Formula	Space group	Method	B0 [GPa]	experimental value
In2AlPSb2	Cm, no. 8	PET-OMAD-S (machine-learned potential)	51	-
Sb2SSeI2	P21/m	PBE+D3(BJ)	22	-
calcium beryllium zinc germanide (CaBeZnGe2)	P4/nmm, no. 129	PET-MAD-S 1.6 (machine-learned potential)	69	-
HfSn2SSe5	Cm	PET-OMat-S+D3(BJ) (machine-learned potential)	36	-
vacancy-ordered double perovskite Cs2SnCl6	Fm-3m	r²SCAN	12	-
Ca2SnP2Cl2	Pm, no. 6	PET-OMat-S (machine-learned potential)	32	-
strontium hafnium lead oxide (Sr2HfPbO6)	P4/mmm, no. 123	GGA-PBEsol	150	-
In4AsN3	P-43m, no. 215	GFN1-xTB (tight binding)	70	-
silver indium diselenide	P3m1, no. 156	DFT-LDA	57	AgInSe2 (chalcopyrite, I-42d): bulk modulus = 42 GPa
In4Al2As3N3	Cm, no. 8	PET-MAD-S 1.6 (machine-learned potential)	92	-
InNbP2Br2	Pm, no. 6	PBE+D3(BJ)	25	-
cadmium mercury telluride (Cd3HgTe4)	P-43m, no. 215	DFT-LDA	47	-